First-principles data

Formula, Case, Method, Remark, Result
gaseous Pd(CO)⁻, "doublet, anion of: carbonylpalladium", ωB97X-D3(BJ), -, zero-point vibrational energy (ZPVE) 0.177 eV
gaseous TaCl5(PMe3), name: pentachloro(trimethylphosphine)tantalum, ωB97X-D3(BJ), -, zero-point vibrational energy (ZPVE) 3.347 eV
gaseous InMe(nBu)⁺, "singlet, cation of: butyl(methyl)indium", ωB97X-D3(BJ), -, zero-point vibrational energy (ZPVE) 4.329 eV
gaseous HfCl3(NHtBu)⁺, "doublet, cation of: (tert-butylamido)trichlorohafnium", ωB97X-D3(BJ), -, zero-point vibrational energy (ZPVE) 3.840 eV
gaseous GaMe(Me-amd), "name: (N,N'-dimethylacetamidinato)(methyl)gallium", ωB97X-D3(BJ), -, zero-point vibrational energy (ZPVE) 4.556 eV
gaseous SnCl4(thf), name: tetrachloro(tetrahydrofuran)tin, ωB97X-D3(BJ), -, zero-point vibrational energy (ZPVE) 3.417 eV
gaseous SnMe2Br2, name: dibromodimethyltin, ωB97X-D3(BJ), -, zero-point vibrational energy (ZPVE) 2.032 eV
gaseous SiMeI, name: iodo(methyl)silicon, ωB97X-D3(BJ), -, zero-point vibrational energy (ZPVE) 1.003 eV; lowest harmonic vibrational frequency 103 cm⁻¹; highest ν_harm 3138 cm⁻¹
gaseous RuCl2Br2⁻, "quartet, anion of: dibromodichlororuthenium", ωB97X-D3(BJ), -, zero-point vibrational energy (ZPVE) 0.104 eV; highest ν_harm 359 cm⁻¹
gaseous HfF(NMe2)2⁻, "singlet, anion of: bis(dimethylamido)fluorohafnium", ωB97X-D3(BJ), -, zero-point vibrational energy (ZPVE) 4.436 eV
gaseous HfCl(OH)3⁺, "doublet, cation of: chlorotrihydroxohafnium", ωB97X-D3(BJ), -, zero-point vibrational energy (ZPVE) 1.079 eV; lowest harmonic vibrational frequency 83 cm⁻¹; highest ν_harm 3944 cm⁻¹
gaseous AsH2(tBu), name: (tert-butyl)arsine, ωB97X-D3(BJ), -, zero-point vibrational energy (ZPVE) 3.767 eV
gaseous SnCl(OH)3⁻, "doublet, anion of: chlorotrihydroxotin", ωB97X-D3(BJ), -, zero-point vibrational energy (ZPVE) 1.102 eV; lowest harmonic vibrational frequency 84 cm⁻¹; highest ν_harm 3879 cm⁻¹
gaseous GaCl, name: gallium monochloride, ωB97X-D3(BJ), -, zero-point vibrational energy (ZPVE) 0.023 eV; ω_harm 375 cm⁻¹
gaseous Hf(NMe2)4⁻, "doublet, anion of: tetrakis(dimethylamido)hafnium (TDMAH)", ωB97X-D3(BJ), the ion is at best metastable, zero-point vibrational energy (ZPVE) 8.822 eV
gaseous OsS3⁻, "doublet, anion of: osmium trisulfide", ωB97X-D3(BJ), -, zero-point vibrational energy (ZPVE) 0.120 eV
gaseous TiCl2(NEt2), name: dichloro(diethylamido)titanium, ωB97X-D3(BJ), -, zero-point vibrational energy (ZPVE) 3.877 eV
gaseous ZrCl4(SMe2)⁻, "doublet, anion of: tetrachloro(dimethyl sulfide)zirconium", ωB97X-D3(BJ), -, zero-point vibrational energy (ZPVE) 2.245 eV
gaseous AlCl⁺, "doublet, cation of: aluminium monochloride", ωB97X-D3(BJ), -, zero-point vibrational energy (ZPVE) 0.038 eV; ω_harm 612 cm⁻¹
gaseous CrOBr2, name: dibromooxochromium, ωB97X-D3(BJ), -, zero-point vibrational energy (ZPVE) 0.140 eV
gaseous Cu(OtBu)⁻, "doublet, anion of: (tert-butoxo)copper", ωB97X-D3(BJ), -, zero-point vibrational energy (ZPVE) 3.377 eV
gaseous V(OH)4⁺, "singlet, cation of: tetrahydroxovanadium", ωB97X-D3(BJ), -, zero-point vibrational energy (ZPVE) 1.454 eV
gaseous NiI⁺, "triplet, cation of: nickel monoiodide", ωB97X-D3(BJ), a ground state's spin is unsure, zero-point vibrational energy (ZPVE) 0.016 eV; ω_harm 266 cm⁻¹
gaseous GeMe3(NHMe)⁺, "doublet, cation of: trimethyl(methylamino)germane", ωB97X-D3(BJ), -, zero-point vibrational energy (ZPVE) 4.452 eV
gaseous TiClI⁻, "quartet, anion of: chloroiodotitanium", ωB97X-D3(BJ), a ground state's spin is unsure, zero-point vibrational energy (ZPVE) 0.036 eV
gaseous IrCl(CO)3⁻, "doublet, anion of: tricarbonylchloroiridium", ωB97X-D3(BJ), -, zero-point vibrational energy (ZPVE) 0.691 eV; lowest harmonic vibrational frequency 31 cm⁻¹; highest ν_harm 2096 cm⁻¹
gaseous ZrF4(AsH3)⁻, "doublet, anion of: (arsine)tetrafluorozirconium", ωB97X-D3(BJ), -, zero-point vibrational energy (ZPVE) 0.811 eV
gaseous SiMe2(NMe2)2, name: bis(dimethylamino)dimethylsilane, ωB97X-D3(BJ), -, zero-point vibrational energy (ZPVE) 6.557 eV
gaseous MgO, name: magnesium monoxide, ωB97X-D3(BJ), -, zero-point vibrational energy (ZPVE) 0.040 eV; ω_harm 652 cm⁻¹
gaseous PtCl(CO)2⁺, "singlet, cation of: dicarbonylchloroplatinum", ωB97X-D3(BJ), -, zero-point vibrational energy (ZPVE) 0.499 eV; lowest harmonic vibrational frequency 70 cm⁻¹; highest ν_harm 2336 cm⁻¹
gaseous SiH2Et2, name: diethylsilane, ωB97X-D3(BJ), -, zero-point vibrational energy (ZPVE) 4.059 eV
gaseous YCl, name: yttrium monochloride, ωB97X-D3(BJ), -, zero-point vibrational energy (ZPVE) 0.024 eV; ω_harm 390 cm⁻¹